Calculated properties

According to DFT (PBEsol), Al-doped rutile TiO$_2$ with 2 Al replacing Ti and 1 O vacancy per 16 formula units (lowest arrangement found, (100) film at -1% biaxial strain, space group Cm, the ideal rutile cell's axes, single domain at 0 K and fixed strain) (remark: the same calculation in r2SCAN+rVV10 missed its lab check; the rutile cell can't hold a distortion that may lower it; the cell is polar, so this may be a frozen ferroelectric's response; undoped rutile TiO2 comes out much too soft) has a large-signal out-of-plane permittivity over ±1 MV/cm of 102, an induced out-of-plane polarisation at a field of 1 MV/cm, in the stiffer sense of 8.44 μC/cm2 and a capacitive energy density at 1 MV/cm (E ⊥ film plane, stiffer bias direction) of 3.75 J/cm³.
At the DFT-LDA level, RP-phase Ba$_3$Ti$_2$O$_7$ ((001) film at +2% biaxial strain, space group Fmm2, the ideal Ruddlesden-Popper cell's axes a ≤ b, single domain at 0 K and fixed strain) (remark: the same calculation in r2SCAN+rVV10 missed its lab check; the cell is polar, so this may be a frozen ferroelectric's response) shows a large-signal out-of-plane permittivity over ±1 MV/cm of 23.2, an electric-field-induced polarisation normal to the film plane at 1 MV/cm of 1.97 μC/cm2 and an energy-storage density W at 1 MV/cm normal to the film of 0.99 J/cm³.
At the DFT (PBEsol) level, a rutile cell of 16 TiO$_2$ formula units with 1 Ti replaced with Mg and 2 H inserted interstitially (lowest arrangement found, stress-free, space group P1, the ideal rutile cell's axes a ≤ b, single domain at 0 K and fixed strain) (remark: the same calculation in r2SCAN+rVV10 missed its lab check; the rutile cell can't hold a distortion that may lower it; functionals disagree on whether it's polar; the cell is polar, so this may be a frozen ferroelectric's response; undoped rutile TiO2 comes out much too soft) shows a secant permittivity along c between ±1 MV/cm of 270, a field-induced polarisation along c at 1 MV/cm, stiffer sense of 21.12 μC/cm2, a W$_{st}$ at 1 MV/cm (along c, stiffer sense) of 8.84 J/cm³, a P(1 MV/cm) − P(0) along c in the softer sense of 26.45 μC/cm2 and a stored energy density at 1 MV/cm along c (softer field polarity) of 9.02 J/cm³.
At the DFT (PBEsol) level, a (110) superlattice of perovskite SrTiO3 and CaZrO3 (1 and 1 cation planes in turn, stress-free, space group Ccc2, pseudocubic axes a ≤ b, single domain at 0 K and fixed strain) (remark: the same calculation in r2SCAN+rVV10 missed its lab check; the cell is polar, so this may be a frozen ferroelectric's response; omits the quantum motion that keeps real SrTiO3 non-polar) shows an out-of-plane ε$_r$ between E = ±1 MV/cm of 54.2, an out-of-plane polarisation induced by a field of 1 MV/cm of 4.71 μC/cm2 and a W$_{st}$ (1 MV/cm, E ⊥ layers) of 2.33 J/cm³.
According to DFT-LDA, anatase TiO2 with 3 Zr for Ti in 8 formula units (one quasi-random cell, stress-free, space group P2, the ideal anatase cell's axes a ≤ b, single domain at 0 K and fixed strain) (remark: the same calculation in r2SCAN+rVV10 missed its lab check) has a relative permittivity ε$_r$ in the b direction from the D–E chord between ±1 MV/cm of 63.3, an induced polarisation along the b axis at 1 MV/cm, in the stiffer sense of 4.90 μC/cm2, an energy storage density at 1 MV/cm along b, in the stiffer direction of 2.09 J/cm³, a P(1 MV/cm) − P(0) along the softer sense of b of 6.13 μC/cm2 and a dielectric energy density at 1 MV/cm applied in the more easily polarised sense of the b axis of 2.62 J/cm³.
At the r2SCAN+rVV10 with PBEsol's Born charges and ε∞ level, K/Ta co-substituted Sr$_3$Ti$_2$O$_7$ (Ruddlesden-Popper phase, 1 K replacing Sr and 1 Ta replacing Ti in 2 f.u.) (lowest arrangement found, stress-free, space group Amm2, the ideal Ruddlesden-Popper cell's axes a ≤ b, single domain at 0 K and fixed strain) (remark: this method missed its lab check; the cell is polar, so this may be a frozen ferroelectric's response) shows a relative permittivity ε$_r$ in the b direction from the D–E chord between ±1 MV/cm of 100, a b-axis polarization induced by an electric field of 1 MV/cm of 8.77 μC/cm2 and a charged energy density for a b-axis field of 1 MV/cm of 3.97 J/cm³.
At the DFT-LDA level, rutile-structured TiO$_2$ with Ti-site co-substitution of 4 Al and 4 Sb per 8-f.u. supercell (lowest arrangement found, stress-free, space group P-421m, the ideal rutile cell's axes a ≤ b, single domain at 0 K and fixed strain) (remark: the same calculation in r2SCAN+rVV10 missed its lab check; undoped rutile TiO2 comes out much too soft) shows a relative permittivity ε$_r$ in the b direction from the D–E chord between ±1 MV/cm of 11.7, a b-axis polarization induced by an electric field of 1 MV/cm of 0.95 μC/cm2 and a charged energy density for a b-axis field of 1 MV/cm of 0.47 J/cm³.
According to DFT-LDA, rutile TiO2 with 1 Al for Ti and 1 interstitial H in 8 formula units (lowest arrangement found, (101) film clamped to the lattice of RuO2, space group P1, the ideal rutile cell's axes, single domain at 0 K and fixed strain) (remark: the same calculation in r2SCAN+rVV10 missed its lab check; for one orientation of the dopants; undoped rutile TiO2 comes out much too soft) has a large-signal out-of-plane permittivity over ±1 MV/cm of 111, an induced out-of-plane polarisation at a field of 1 MV/cm, in the stiffer sense of 9.53 μC/cm2 and a capacitive energy density at 1 MV/cm (E ⊥ film plane, stiffer bias direction) of 4.63 J/cm³.
At the r2SCAN+rVV10 with PBEsol's Born charges and ε∞ level, perovskite SrTiO$_3$ with 1 Ti replaced by In and 1 O by F in a supercell of 4 formula units (lowest arrangement found, stress-free, space group P1, pseudocubic axes a ≤ b ≤ c, single domain at 0 K and fixed strain) (remark: this method missed its lab check; the cell is polar, so this may be a frozen ferroelectric's response; omits the quantum motion that keeps real SrTiO3 non-polar) shows a dielectric constant along a between fields of ±1 MV/cm of 86.8, an a-axis polarisation induced by a field of 1 MV/cm in the less polarisable sense of 7.52 μC/cm2, an a-axis stored energy density U at 1 MV/cm for the stiffer polarity of 3.41 J/cm³, an a-axis polarisation induced by a field of 1 MV/cm in the more polarisable sense of 7.68 μC/cm2 and a stored energy density at 1 MV/cm along a (softer field polarity) of 3.45 J/cm³.
According to DFT (PBEsol), a (100) superlattice of rutile TiO2 and ZrO2 (2 and 1 cation planes in turn, stress-free, space group Pnn2, the ideal rutile cell's axes, single domain at 0 K and fixed strain) (remark: the same calculation in r2SCAN+rVV10 missed its lab check; the rutile cell can't hold a distortion that may lower it; the cell is polar, so this may be a frozen ferroelectric's response; undoped rutile TiO2 comes out much too soft) has an out-of-plane ε$_r$ between E = ±1 MV/cm of 58.6, an out-of-plane polarisation induced by a field of 1 MV/cm of 5.10 μC/cm2 and a W$_{st}$ (1 MV/cm, E ⊥ layers) of 2.55 J/cm³.
At the DFT (PBEsol) level, anatase TiO2 with 4 Al for Ti and 2 O vacancies in 16 formula units (lowest arrangement found, stress-free, space group P-1, the ideal anatase cell's axes a ≤ b, single domain at 0 K and fixed strain) (remark: the same calculation in r2SCAN+rVV10 missed its lab check; a lower form of the anatase cell exists) shows a relative permittivity ε$_r$ in the b direction from the D–E chord between ±1 MV/cm of 24.7, a b-axis polarization induced by an electric field of 1 MV/cm of 2.10 μC/cm2 and a charged energy density for a b-axis field of 1 MV/cm of 1.05 J/cm³.
According to DFT-LDA, rutile-phase TiO$_2$ with 1 substitutional Zr on the Ti sublattice per 8-formula-unit supercell ((110) film at -2% biaxial strain, space group Imm2, the ideal rutile cell's axes a ≤ b, single domain at 0 K and fixed strain) (remark: the same calculation in r2SCAN+rVV10 missed its lab check; for one orientation of the dopants; the field probably drives it into or near another form; the cell is polar, so this may be a frozen ferroelectric's response; undoped rutile TiO2 comes out much too soft) has a large-signal out-of-plane permittivity over ±1 MV/cm of 190, an induced out-of-plane polarisation at a field of 1 MV/cm, in the stiffer sense of 13.11 μC/cm2 and a capacitive energy density at 1 MV/cm (E ⊥ film plane, stiffer bias direction) of 7.53 J/cm³.
At the DFT (PBEsol) level, anatase TiO$_2$:Zn,W (1 Zn and 1 W at Ti sites, 8-formula-unit cell) (lowest arrangement found, stress-free, space group P-42m, the ideal anatase cell's axes a ≤ b, single domain at 0 K and fixed strain) (remark: the same calculation in r2SCAN+rVV10 missed its lab check) shows a relative permittivity ε$_r$ in the b direction from the D–E chord between ±1 MV/cm of 52.8, a b-axis polarization induced by an electric field of 1 MV/cm of 4.58 μC/cm2 and a charged energy density for a b-axis field of 1 MV/cm of 2.26 J/cm³.
At the DFT-LDA level, Sc-doped rutile TiO$_2$ with 2 Sc replacing Ti and 1 O vacancy per 8 formula units (lowest arrangement found, (101) film clamped to the lattice of RuO2, space group P1, the ideal rutile cell's axes, single domain at 0 K and fixed strain) (remark: the same calculation in r2SCAN+rVV10 missed its lab check; undoped rutile TiO2 comes out much too soft) shows a large-signal out-of-plane permittivity over ±1 MV/cm of 42.2, an induced out-of-plane polarisation at a field of 1 MV/cm, in the stiffer sense of 3.60 μC/cm2 and a capacitive energy density at 1 MV/cm (E ⊥ film plane, stiffer bias direction) of 1.79 J/cm³.
At the DFT (PBEsol) level, Ge-alloyed SrTiO$_3$ perovskite with 1 Ge on the Ti sublattice per 4 formula units (stress-free, space group P4/m, pseudocubic axes a ≤ b ≤ c, single domain at 0 K and fixed strain) (remark: the same calculation in r2SCAN+rVV10 missed its lab check; omits the quantum motion that keeps real SrTiO3 non-polar) shows a relative permittivity ε$_r$ in the b direction from the D–E chord between ±1 MV/cm of 129, a b-axis polarization induced by an electric field of 1 MV/cm of 11.36 μC/cm2 and a charged energy density for a b-axis field of 1 MV/cm of 4.31 J/cm³.
According to DFT-LDA, the perovskite modification of SrSnO$_3$ ((111) film at 0% biaxial strain, space group Pnma, pseudocubic axes a ≤ b ≤ c, single domain at 0 K and fixed strain) (remark: not checked against measurements) has a large-signal out-of-plane permittivity over ±1 MV/cm of 16.6, an electric-field-induced polarisation normal to the film plane at 1 MV/cm of 1.38 μC/cm2 and an energy-storage density W at 1 MV/cm normal to the film of 0.69 J/cm³.
At the r2SCAN+rVV10 with PBEsol's Born charges and ε∞ level, RP-phase Sr$_4$Ti$_3$O$_{10}$ ((001) film clamped to the lattice of SrRuO3, space group I4/mmm, the ideal Ruddlesden-Popper cell's axes a ≤ b, single domain at 0 K and fixed strain) (remark: this method missed its lab check; functionals disagree on whether it's polar) shows a large-signal out-of-plane permittivity over ±1 MV/cm of 36.1, an electric-field-induced polarisation normal to the film plane at 1 MV/cm of 3.11 μC/cm2 and an energy-storage density W at 1 MV/cm normal to the film of 1.55 J/cm³.
At the DFT-LDA level, anatase-type TiO$_2$ with Ge occupying 6 of the Ti sites in 8 formula units (one quasi-random cell, stress-free, space group C2/m, the ideal anatase cell's axes a ≤ b, single domain at 0 K and fixed strain) (remark: the same calculation in r2SCAN+rVV10 missed its lab check) shows a relative permittivity ε$_r$ in the b direction from the D–E chord between ±1 MV/cm of 16.2, a b-axis polarization induced by an electric field of 1 MV/cm of 1.34 μC/cm2 and a charged energy density for a b-axis field of 1 MV/cm of 0.67 J/cm³.
At the DFT (PBEsol) level, anatase-type TiO$_2$ with S occupying 1 of the O sites in 8 formula units (stress-free, space group P1, the ideal anatase cell's axes a ≤ b, single domain at 0 K and fixed strain) (remark: the same calculation in r2SCAN+rVV10 missed its lab check; functionals give different space groups; the cell is polar, so this may be a frozen ferroelectric's response) shows a relative permittivity ε$_r$ in the b direction from the D–E chord between ±1 MV/cm of 82.3, an induced polarisation along the b axis at 1 MV/cm, in the stiffer sense of 6.95 μC/cm2, an energy storage density at 1 MV/cm along b, in the stiffer direction of 3.32 J/cm³, a P(1 MV/cm) − P(0) along the softer sense of b of 7.44 μC/cm2 and a dielectric energy density at 1 MV/cm applied in the more easily polarised sense of the b axis of 3.66 J/cm³.
According to DFT-LDA, RP-phase Ca$_2$TiO$_4$ ((001) film at -2% biaxial strain, space group Pbca, the ideal Ruddlesden-Popper cell's axes a ≤ b, single domain at 0 K and fixed strain) (remark: the same calculation in r2SCAN+rVV10 missed its lab check) has a large-signal out-of-plane permittivity over ±1 MV/cm of 18.6, an electric-field-induced polarisation normal to the film plane at 1 MV/cm of 1.56 μC/cm2 and an energy-storage density W at 1 MV/cm normal to the film of 0.78 J/cm³.
According to DFT (PBEsol), Zr-alloyed SrTiO$_3$ perovskite with 1 Zr on the Ti sublattice per 4 formula units ((001) film at +1% biaxial strain, space group P1, pseudocubic axes a ≤ b, single domain at 0 K and fixed strain) (remark: the same calculation in r2SCAN+rVV10 missed its lab check; for one orientation of the dopants; the cell is polar, so this may be a frozen ferroelectric's response; omits the quantum motion that keeps real SrTiO3 non-polar) has a large-signal out-of-plane permittivity over ±1 MV/cm of 56.7, an induced out-of-plane polarisation at a field of 1 MV/cm, in the stiffer sense of 4.08 μC/cm2 and a capacitive energy density at 1 MV/cm (E ⊥ film plane, stiffer bias direction) of 1.98 J/cm³.
At the DFT-LDA level, Al-doped rutile TiO$_2$ with 2 Al replacing Ti and 1 O vacancy per 16 formula units (lowest arrangement found, (110) film clamped to the lattice of RuO2, space group Cm, the ideal rutile cell's axes a ≤ b, single domain at 0 K and fixed strain) (remark: the same calculation in r2SCAN+rVV10 missed its lab check; the rutile cell can't hold a distortion that may lower it; for one orientation of the dopants; the cell is polar, so this may be a frozen ferroelectric's response; undoped rutile TiO2 comes out much too soft) shows a large-signal out-of-plane permittivity over ±1 MV/cm of 61.5, an induced out-of-plane polarisation at a field of 1 MV/cm, in the stiffer sense of 5.23 μC/cm2 and a capacitive energy density at 1 MV/cm (E ⊥ film plane, stiffer bias direction) of 2.59 J/cm³.
At the DFT-LDA level, rutile TiO2 with 4 In for Ti and 4 Ta for Ti in 8 formula units (lowest arrangement found, stress-free, space group P-421m, the ideal rutile cell's axes a ≤ b, single domain at 0 K and fixed strain) (remark: the same calculation in r2SCAN+rVV10 missed its lab check; undoped rutile TiO2 comes out much too soft) shows a relative permittivity ε$_r$ in the b direction from the D–E chord between ±1 MV/cm of 30.8, a b-axis polarization induced by an electric field of 1 MV/cm of 2.63 μC/cm2 and a charged energy density for a b-axis field of 1 MV/cm of 1.32 J/cm³.
At the r2SCAN+rVV10 with PBEsol's Born charges and ε∞ level, Ruddlesden-Popper Sr3Zr2O7 (stress-free, space group Cmc21, the ideal Ruddlesden-Popper cell's axes a ≤ b, single domain at 0 K and fixed strain) (remark: not checked against measurements) shows a relative permittivity ε$_r$ in the b direction from the D–E chord between ±1 MV/cm of 30.9, an induced polarisation along the b axis at 1 MV/cm, in the stiffer sense of 2.62 μC/cm2, an energy storage density at 1 MV/cm along b, in the stiffer direction of 1.31 J/cm³, a P(1 MV/cm) − P(0) along the softer sense of b of 2.68 μC/cm2 and a dielectric energy density at 1 MV/cm applied in the more easily polarised sense of the b axis of 1.33 J/cm³.